Task: estimate the HSE06+D3 result for Kr in Fm-3m, no. 225 (4 GPa).
Answer: V/N 34 A^3/atom

Q: What does HSE06 give for CuInW2O8 in C2/c, no. 15?
A: The calculated lowest direct band-gap energy E_dir is 1.666 eV.

Task: estimate the BEEF-vdW result for Nb4W2Mo3 in P-3m1.
Answer: V/N 17 A^3/atom

Task: estimate the EAM (force field) result for MgZr2Pt9 in P4/mmm (-1% biaxial strain in the (110) plane).
Answer: V/N 17 A^3/atom

Task: estimate the HSE06 result for SbInO3 in Cm, no. 8.
Answer: calculated bandgap energy 4.1 eV

Task: estimate the PBEsol result for SrMoCO2 in P4/mmm.
Answer: formation energy from the elements -1.3 eV/atom

Task: estimate the r2SCAN result for TaNb9 in P4/mmm, no. 123 (ε_biax = +2% in the (001) plane).
Answer: V/N 18 A^3/atom

Q: What does PBEsol give for AgMnTiS4 in Imma, no. 74 (under biaxial strain of +3% in the (001) plane, other dimensions fixed)?
A: The magnetization M is 0.0 μ_B/atom.

Task: estimate the PBEsol result for Nb7Ru in Im-3m, no. 229 (+1.5% strain applied along the [001] axis).
Answer: V/N 17 A^3/atom

Task: estimate the PBEsol result for Ge3SnSe2Te2 in P4mm, no. 99 (+1.6% [110] uniaxial strain, lateral dimensions fixed).
Answer: E(ε) − E(0) 2.891 meV per atom and uniaxial normal stress (compression negative) 2.314 GPa

Task: estimate the RPA@PBEsol result for Fe3Zn in Fm-3m (remark: doubtful: it includes the strain energy of another functional's geometry).
Answer: formation energy from the elements 0.0 eV/atom

Q: What does r2SCAN give for LuScMn4C4 in F222, no. 22 (under biaxial strain of +3.6% in the (001) plane, other dimensions fixed)?
A: The N(E) within ~0.2 eV of E_F is 0.761 states/eV per atom and the average in-plane stress (tensile positive) is 17.80 GPa.

Q: What does r2SCAN give for PbMn2Cl6 in P-31m, no. 162 (remark: doubtful)?
A: The average electron effective mass is 1.23 m₀.

Task: estimate the LDA result for Cr2Ga2Se5 in P-3m1.
Answer: magnetization M 0.8 μ_B/atom

Q: What does r²SCAN+D3(BJ) give for V2Zr2Se7Te in Pm, no. 6 (using the Hf2Zr2Se7Te cell parameters)?
A: The magnetization M is 0.2 μ_B/atom.

Task: estimate the LAK result for V7Rh in I4/mmm, no. 139 (ε_biax = -1% in the (001) plane) (remark: doubtful: the average over energy may be far from the value at the Fermi level itself, and can even change the other way).
Answer: N(E) within ~0.2 eV of E_F 0.861 states/eV per atom

Q: What does RPA@r²SCAN give for Nb4O5 in I4/m, no. 87?
A: The formation energy from the elements is -2.1 eV/atom.

Q: What does HSE06 give for V2W4C3N3 in P3m1?
A: The V/N is 10 A^3/atom.

Q: What does r2SCAN give for FeGa3 in P4_2/mnm, no. 136 (+0.75% strain applied along the [100] axis)?
A: The average electron effective mass is 0.96 m₀.

Q: What does HSE06 give for Sr2TiPbO6 in R-3, no. 148?
A: The calculated lowest direct band-gap energy E_dir is 3.424 eV and the directional harmonic mean hole mass ⟨1/m_h*⟩⁻¹ is 0.949 m₀.

Task: estimate the HSE06 result for LaYGeN2O2 in P3m1, no. 156.
Answer: V/N 17 A^3/atom

Q: What does LDA give for LiZrRhSn in F-43m?
A: The average electron effective mass is 3.13 m₀.

Task: estimate the PET-OMat-S (machine-learned potential) result for HfSi5CGe5 in P3m1.
Answer: formation energy from the elements 0.3 eV/atom

Task: estimate the rev-vdW-DF2 result for AuCl3 in P2_1/c, no. 14.
Answer: calculated lowest direct band-gap energy E_dir 1.121 eV